the lanthanum osmium cadmium carbide LaOs2Cd2C [P4/mmm] was studied in DFT-LDA, where its lowest optical phonon at the zone centre (negative if imaginary) equals 55.78 cm⁻¹. Ba2Fe2OSe2Cl2 [I4/mmm] was studied in CHGNet 0.3.0 (machine-learned potential), where its lowest optical phonon at the zone centre (negative if imaginary) equals 50.83 cm⁻¹. the platinum cobalt germanide Pt3Co4Ge4 [P3m1] was studied in PET-OMat-S (machine-learned potential), where its lowest optical phonon at the zone centre (negative if imaginary) equals 40.80 cm⁻¹. C4H8N2Se4 [C2/m] was studied in r2SCAN+D3(BJ), where its lowest optical phonon at the zone centre (negative if imaginary) equals 18.28 cm⁻¹. Within SevenNet-l3i5 (machine-learned potential), the silver manganese selenide AgMnSe2 [R3m] is found to have a lowest optical phonon at the zone centre (negative if imaginary) of 48.31 cm⁻¹. Within EAM (force field), Co3PtCu intermetallic [R3m] is found to have a lowest optical phonon at the zone centre (negative if imaginary) of 55.93 cm⁻¹. Within EAM (force field), Ta5Au intermetallic [C2/m] (remark: doubtful: it relaxed to a cell whose proportions differ from the given one's by over 8%) is found to have a lowest optical phonon at the zone centre (negative if imaginary) of 67.95 cm⁻¹. Within PET-OMat-S (machine-learned potential), W3MoCu2Al10 intermetallic [P4/mmm] is found to have a lowest optical phonon at the zone centre (negative if imaginary) of 84.53 cm⁻¹. In3Al2AsSb4 [C2] was studied in MACE-MPA-0+D3(BJ) (machine-learned potential), where its lowest optical phonon at the zone centre (negative if imaginary) equals 55.65 cm⁻¹. Within MACE-MPA-0 (machine-learned potential), LaMnTiSn2 intermetallic [I-4m2] is found to have a lowest optical phonon at the zone centre (negative if imaginary) of 68.04 cm⁻¹. Within MACE-MPA-0 (machine-learned potential), Cu9Zn2 intermetallic [C2/m] is found to have a lowest optical phonon at the zone centre (negative if imaginary) of 100.6 cm⁻¹. Within MACE-MPA-0 (machine-learned potential), La2Rh4PdBi3 intermetallic [P-4m2] is found to have a lowest optical phonon at the zone centre (negative if imaginary) of 32.10 cm⁻¹. Within PET-MAD-S 1.6 (machine-learned potential), Pd3Zn2In intermetallic [P4/mmm] is found to have a lowest optical phonon at the zone centre (negative if imaginary) of 74.71 cm⁻¹. Within GGA-PBEsol, CuCo2Al3 intermetallic [I4/mmm] is found to have a lowest optical phonon at the zone centre (negative if imaginary) of 139.5 cm⁻¹. the strontium yttrium sulfide SrY4S5 [R-3m] was studied in PET-OMat-S (machine-learned potential), where its lowest optical phonon at the zone centre (negative if imaginary) equals 70.55 cm⁻¹. HgCdSTe [R3m] (-2% biaxial strain in the (0001) plane) was studied in Stillinger-Weber (force field), where its lowest optical phonon at the zone centre (negative if imaginary) equals 55.81 cm⁻¹. Within GGA-PBEsol, Li3TaS3Te [R3m] is found to have a lowest optical phonon at the zone centre (negative if imaginary) of 52.85 cm⁻¹, a mean electronic relative permittivity of 3.507, a long-wavelength refractive index (mean over directions) of 1.873 and a birefringence (extraordinary less ordinary index) of 0.089. Within AM05, the lithium yttrium rhodium antimonide LiYRhSb [F-43m] is found to have a lowest optical phonon at the zone centre (negative if imaginary) of 137.2 cm⁻¹. Within MACE-MPA-0+D3(BJ) (machine-learned potential), XeF2 [I4/mmm] (at 2 GPa) is found to have a lowest optical phonon at the zone centre (negative if imaginary) of 164.8 cm⁻¹. Ag7Al intermetallic [Fm-3m] was studied in PET-OMAD-S (machine-learned potential), where its lowest optical phonon at the zone centre (negative if imaginary) equals 46.99 cm⁻¹. Within MACE-MPA-0 (machine-learned potential), CrCo2Ir2ZnGa2 [P4mm] is found to have a lowest optical phonon at the zone centre (negative if imaginary) of 83.68 cm⁻¹. Within GGA-PBEsol, Mg3SSe2 [P3m1] is found to have a lowest optical phonon at the zone centre (negative if imaginary) of 32.53 cm⁻¹, a mean electronic relative permittivity of 4.538, a long-wavelength refractive index (mean over directions) of 2.130 and a birefringence (extraordinary less ordinary index) of 0.028. Within r2SCAN+D3(BJ), C32H22Br2O2 [P-1] (at 2 gigapascals) is found to have a lowest optical phonon at the zone centre (negative if imaginary) of 41.19 cm⁻¹. Rb3TeO3F3 [R3] was studied in SevenNet-l3i5 (machine-learned potential), where its lowest optical phonon at the zone centre (negative if imaginary) equals 40.30 cm⁻¹. the indium aluminum oxide InAlO3 [Pm-3m] was studied in GGA-PBEsol, where its lowest optical phonon at the zone centre (negative if imaginary) equals -310.5 cm⁻¹. Within PET-OMat-S (machine-learned potential), Mg4NiRhRu2Sb4 [I222] is found to have a lowest optical phonon at the zone centre (negative if imaginary) of 67.73 cm⁻¹. Cu3AuMg6 [Amm2] was studied in SevenNet-l3i5 (machine-learned potential), where its lowest optical phonon at the zone centre (negative if imaginary) equals 50.60 cm⁻¹. Within SevenNet-0 (machine-learned potential), BiInTeSe [R3m] (remark: doubtful: it relaxed to a cell whose proportions differ from the given one's by over 8%) is found to have a lowest optical phonon at the zone centre (negative if imaginary) of 38.52 cm⁻¹. Within PET-OMat-S (machine-learned potential), Ni6Ga2Zn intermetallic [C2/m] is found to have a lowest optical phonon at the zone centre (negative if imaginary) of -69.32 cm⁻¹. MgIrZn2O6 [R3] was studied in MACE-MPA-0 (machine-learned potential), where its lowest optical phonon at the zone centre (negative if imaginary) equals 84.67 cm⁻¹. Within r2SCAN+D3(BJ), C8H10 [Pbca] is found to have a lowest optical phonon at the zone centre (negative if imaginary) of 15.24 cm⁻¹. Within rVV10, C6H8I4Hg2N2 [P-1] is found to have a lowest optical phonon at the zone centre (negative if imaginary) of 15.44 cm⁻¹.